Calculated properties

According to PET-OMat-S (machine-learned potential), KMnP2S7 in C2 has a bulk modulus K of 14 GPa.